{"compound": "Rb2PdH4", "space_group": "P42/mnm", "method": "BLYP", "bulk elastic modulus [GPa]": 11}
{"compound": "RuNi3W", "space_group": "Cm, No. 8", "method": "DFT-r2SCAN", "theoretical density [g/cc]": 12.58, "average nearest-neighbor distance [Å]": 2.536, "unit cell dimension a [Å]": 8.212, "b lattice parameter [Å]": 3.608, "lattice parameter c [Å]": 5.775, "cell angle beta (conventional cell) [°]": 134.7}
{"compound": "Hf4Fe", "system": "(100) film, about 12 Å thick", "method": "v2-sregTM", "electronic DOS in a window of about ±0.2 eV centered on the Fermi energy [states/eV per atom]": 1.022, "spin polarisation of the electronic states near the Fermi level [%]": 4.46, "largest on-site spin moment [μ_B]": 0.582}
{"compound": "Ge6STe5", "space_group": "P1", "system": "neutral Li interstitial, 24-atom cell, from the pure elements", "method": "DFT-HSE06", "remark": "doubtful: it includes the strain energy of another functional's geometry", "defect formation enthalpy ΔHf [eV]": -0.14}
{"compound": "Cd3Mg2Se2Te3 (010) surface", "space_group": "Cm, No. 8", "system": "4.5 Å thick film", "method": "DFT-PBEsol", "electron affinity [eV]": 3.40}
{"compound": "antifluorite Mg2Ge", "space_group": "Fm-3m", "system": "(110) surface, 9.0 Å film", "method": "MGGAC", "ionization energy [eV]": 4.20}
{"compound": "Ba3RuFe2O9", "space_group": "P-3m1", "method": "SevenNet-0 (machine-learned potential)", "elastic stiffness constant C44 [GPa]": 34.44, "Poisson's ratio (Voigt–Reuss–Hill average)": 0.337, "isotropic aggregate VP [km/s]": 5.161, "transverse acoustic velocity vT in polycrystalline form [km/s]": 2.560, "Debye temperature from elastic wave velocities [K]": 358.9}
{"compound": "AuPt2Sr4", "space_group": "R-3m, No. 166", "method": "r2SCAN+rVV10", "remark": "doubtful: it includes the strain energy of another functional's geometry", "formation enthalpy [eV atom⁻¹]": -0.73}
{"compound": "HfZr5N3", "space_group": "Cmmm", "system": "neutral Zr vacancy (site 4 of 4), 36-atom cell, from the pure elements", "method": "DFT-PBEsol", "defect formation enthalpy ΔHf [eV]": 4.21}
{"compound": "Nb2TiC2 (110) surface", "space_group": "C2/c, No. 15", "system": "8.9 Å thick film", "method": "DFT-PBEsol", "electronic DOS in a window of about ±0.2 eV centered on the Fermi energy [states/eV per atom]": 0.550}
{"compound": "HfSn4S9Se", "system": "sheet", "method": "optB88-vdW", "ionization energy [eV]": 6.39}
{"compound": "MnKCO3F", "space_group": "P-6c2, No. 188", "system": "gold on the manganese site, substitution level 1/6", "method": "PBEsol+DMFT", "remark": "not the ground state", "highest long-lived on-site d-electron moment in the paramagnetic (PM) phase [μ_B]": 4.884, "largest instantaneous d-shell moment m_inst [μ_B]": 4.895}